{"formula": "pyrite-type palladium pernitride", "sg": "#205", "case": "Ru(Pd) center, sublattice concentration 1/16", "xc": "HSE06 hybrid DFT", "remark": "doubtful: it includes the strain energy of another functional's geometry", "substitution energy [eV]": 0.6}
{"formula": "Ce2InGe2", "sg": "#127", "xc": "DFT-LDA", "density of states within about 0.4 eV of the Fermi level [states/eV per atom]": 3.719, "spin polarisation near the Fermi level [%]": 35.72, "largest spin moment on one atom [μB]": 0.473}
{"formula": "SrRuOsO6", "sg": "#149", "xc": "HSE06 hybrid DFT", "remark": "doubtful", "calculated widest gap near the Fermi level [eV]": 1.365, "calculated gap between filled and empty levels [eV]": 1.365, "largest spin moment on one atom [μB]": 2.005}
{"formula": "ZrTi2Ru3", "sg": "#123", "xc": "PET-MAD-S 1.6 (machine-learned potential)", "remark": "without LO-TO splitting", "highest zone-center phonon [cm-1]": 316}
{"formula": "LiCuAl2Se4", "sg": "I-42m", "xc": "DFT (PBEsol)", "elastic constant C44 [GPa]": 28.63, "Poisson's ratio (Hill average)": 0.321, "longitudinal speed of sound in a polycrystal [km/s]": 4.560, "transverse speed of sound in a polycrystal [km/s]": 2.343, "elastic Debye temperature [K]": 279.8}
{"formula": "Sn3Ge4Se2Te5", "sg": "#8", "case": "Sb(Ge) center (site 1 of 4), 6.25% Sb doping", "xc": "BEEF-vdW", "calculated gap between filled and empty levels [eV]": 0.000}
{"formula": "In3Ga3As4Sb2", "sg": "Pm", "case": "Se substituting for As (site 4 of 4), 1 in 8", "xc": "r2SCAN meta-GGA", "lattice constant a [Å]": 7.443, "lattice constant b [Å]": 4.315, "lattice constant c [Å]": 10.50, "mean distance from the doped site to its 4 nearest neighbours [Å]": 2.671, "change in volume per atom [%]": 1.539}
{"formula": "CsBC4N4", "sg": "#15", "case": "Cd(B) center, sublattice concentration 1/4", "xc": "DFT-LDA", "net spin moment of the cell [μB]": 1, "largest spin moment on one atom [μB]": 0.152}
{"formula": "CaNi2P2O8", "sg": "#148", "case": "Sr(Ca) center, sublattice concentration 1/4", "xc": "HSE06 hybrid DFT", "remark": "doubtful: it includes the strain energy of another functional's geometry", "substitution energy [eV]": -0.7}
{"formula": "MgPd3In3", "sg": "R-3m", "case": "Ag substituting for In, 1 in 12", "xc": "HSE06 hybrid DFT", "density of states within about 0.4 eV of the Fermi level [states/eV per atom]": 0.321}
{"formula": "Nb2Ni2GeSi (110) surface", "sg": "#26", "case": "film thickness 9.8 Å", "xc": "MACE-MPA-0 (machine-learned potential)", "surface energy [J/m2]": 2.3}
{"formula": "Co3PdNi2", "sg": "P3m1", "case": "(11-20) surface, 5.1 Å film", "xc": "DFT (PBEsol)", "density of states within about 0.2 eV of the Fermi level [states/eV per atom]": 1.254, "spin polarisation near the Fermi level [%]": -75.59, "largest spin moment on one atom [μB]": 1.986}
{"formula": "MgPtCu4", "sg": "#216", "case": "V(Cu)[0] center, 24-atom simulation cell, with respect to the elemental phases", "xc": "PET-OMat-S (machine-learned potential)", "formation energy [eV]": 0.7}
{"formula": "CaGa2Sn (100) surface", "sg": "#62", "case": "film thickness 10.7 Å", "xc": "HSE06 hybrid DFT", "work function [eV]": 3.7}
{"formula": "MgB2S4", "sg": "I4/m", "case": "(101) surface, 12.3 Å film", "xc": "HSE06 hybrid DFT", "mean distance to the nearest neighbour [Å]": 1.955, "distance between the film's outermost nuclei [Å]": 11.27, "shortest distance between two atoms [Å]": 1.746}
{"formula": "Ti6Ag5Au3", "sg": "#38", "xc": "MACE-MPA-0 (machine-learned potential)", "volume [Å³/atom]": 17}
{"formula": "PdPtAs4", "sg": "#14", "xc": "r2SCAN meta-GGA", "lattice constant a [Å]": 6.019, "lattice constant b [Å]": 6.017, "lattice constant c [Å]": 6.017, "density [g/cm³]": 9.162, "mean distance to the nearest neighbour [Å]": 2.449, "β of the conventional cell [°]": 90.12}
{"formula": "AuAsTe", "sg": "#2", "xc": "DFT-LDA", "density of states within about 0.4 eV of the Fermi level [states/eV per atom]": 0.365}
{"formula": "Ca2AlO4", "sg": "#139", "case": "Cd(Al) center, sublattice concentration 1/5", "xc": "r²SCAN+SOC", "substitution energy [eV]": 7.8}
{"formula": "Sc2CoRh3Sn2", "sg": "#69", "xc": "HSE06 hybrid DFT", "transverse speed of sound in a polycrystal [km/s]": 2.742, "elastic Debye temperature [K]": 362.9}
{"formula": "WCoNi2Si5 (11-20) surface", "sg": "#156", "case": "film thickness 7.5 Å", "xc": "EV93", "calculated band gap [eV]": 0.0}
{"formula": "TiMnCoGe", "sg": "F-43m", "case": "(110) surface, 6.1 Å film", "xc": "optPBE-vdW", "largest spin moment on one atom [μB]": 2.590}
{"formula": "RbK2NbO4 (100) surface", "sg": "#121", "case": "film thickness 11.8 Å", "xc": "HSE06 hybrid DFT", "electron affinity [eV]": 1.5}
{"formula": "Sc6N5", "sg": "#12", "case": "V(N)[0] center (site 3 of 3), 33-atom host supercell", "xc": "HSE06 hybrid DFT", "density of states within about 0.4 eV of the Fermi level [states/eV per atom]": 0.230}